First-principles data

We ran PBEsol + Landauer transport on Co at the Σ3 (112) symmetric tilt boundary with a [1-10] tilt axis in fcc iridium (taking the place of iridium atoms, 1.38 solute atoms per square nanometre) (remark: the same calculation in r2SCAN missed its lab check on pure metals' clean boundaries; what a magnetic solute adds depends strongly on the functional; may not be converged) and found that its ΔRA relative to the clean boundary is 0.032 fΩ m², its resistance-area product is 0.595 fΩ m², its average electron reflection coefficient is 54.5 % and its Landauer conductance divided by cross-sectional area is 0.9162 ×10¹⁵ S/m². We ran PBEsol + Landauer transport on Ti-decorated Σ3 (111)[1-10] STGB of BCC W (taking the place of tungsten atoms, 5.75 solute atoms per square nanometre) (remark: the same calculation in r2SCAN missed its lab check on pure metals' clean boundaries; the solute hardly binds there; the solute's site lies off the boundary plane; the functionals differ widely on the added resistance; may not be converged) and found that its ΔRA relative to the clean boundary is 0.14 fΩ m², its resistance-area product is 1.55 fΩ m², its average electron reflection coefficient is 59.1 % and its Landauer conductance divided by cross-sectional area is 0.3811 ×10¹⁵ S/m². We ran r2SCAN + Landauer transport on P at the Σ = 17 (410)[001] symmetric tilt boundary in face-centered cubic Cu (taking the place of copper atoms, 3.79 solute atoms per square nanometre) (remark: this method missed its lab check on pure metals' clean boundaries; may not be converged) and found that its ΔRA relative to the clean boundary is 0.31 fΩ m², its resistance-area product is 0.439 fΩ m², its average electron reflection coefficient is 33.3 % and its Landauer conductance divided by cross-sectional area is 0.7580 ×10¹⁵ S/m². We ran r2SCAN + Landauer transport on NiAl (CsCl structure) Σ3 (111)[1-10] STGB containing Ru substituted for Ni (solute coverage 3.52 atoms/nm²) (remark: this method missed its lab check on pure metals' clean boundaries; may not be converged) and found that its ΔRA relative to the clean boundary is 0.204 fΩ m², its resistance-area product is 0.903 fΩ m², its average electron reflection coefficient is 49.4 % and its Landauer conductance divided by cross-sectional area is 0.5470 ×10¹⁵ S/m². We ran PBEsol + Landauer transport on fluorite CoSi2 Σ3 (112)[1-10] symmetric tilt grain boundary with Mn replacing Si (solute coverage 2.89 atoms/nm²) (remark: the same calculation in r2SCAN missed its lab check on pure metals' clean boundaries; what a magnetic solute adds depends strongly on the functional; may not be converged) and found that its ΔRA relative to the clean boundary is 0.4 fΩ m², its resistance-area product is 2.01 fΩ m², its average electron reflection coefficient is 62.1 % and its Landauer conductance divided by cross-sectional area is 0.3097 ×10¹⁵ S/m². When Ru substituting for Al at the Σ3 (112)[1-10] symmetric tilt grain boundary of L1₂ Al3Sc (solute coverage 1.22 atoms/nm²) is calculated with PBEsol + Landauer transport (remark: the same calculation in r2SCAN missed its lab check on pure metals' clean boundaries; may not be converged), the ΔRA relative to the clean boundary is 0.45 fΩ m², the resistance-area product is 2.19 fΩ m², the average electron reflection coefficient is 55.3 % and the Landauer conductance divided by cross-sectional area is 0.2524 ×10¹⁵ S/m². When Ni solute at the Σ9 (221)[1-10] STGB in fcc Rh (taking the place of rhodium atoms, 4.62 solute atoms per square nanometre) is calculated with LDA + Landauer transport (remark: the same calculation in r2SCAN missed its lab check on pure metals' clean boundaries; what a magnetic solute adds depends strongly on the functional; the functionals differ on the solute's moment; may not be converged; its magnetic state is unsure), the ΔRA relative to the clean boundary is 0.058 fΩ m², the resistance-area product is 0.464 fΩ m², the average electron reflection coefficient is 51.1 % and the Landauer conductance divided by cross-sectional area is 1.100 ×10¹⁵ S/m². When the Cu_Si substitutional defect at the (101) twin boundary of MnP-type NiSi (solute coverage 0.99 atoms/nm²) is calculated with r2SCAN + Landauer transport (remark: this method missed its lab check on pure metals' clean boundaries; a lower structure may exist; may not be converged), the ΔRA relative to the clean boundary is 0.37 fΩ m², the resistance-area product is 2.04 fΩ m², the average electron reflection coefficient is 56.0 % and the Landauer conductance divided by cross-sectional area is 0.2742 ×10¹⁵ S/m².